DFT results

## triclinic MgCoCl₃I (P1, triclinic)
PET-OMat-S (machine-learned potential) results
formation energy: -1.18 eV/atom

## tetragonal Co₉ZnGa₂ (P4/mmm, tetragonal)
CHGNet 0.3.0 (machine-learned potential) results
volume: 11.4 Å³/atom

## Ca5In4Al (P4/mmm)
GGA-PBEsol results
volume: 26.8 Å³/atom

## Cu2HgSiO4 (Pmn21)
MACE-MPA-0 (machine-learned potential) results
volume: 12.7 Å³/atom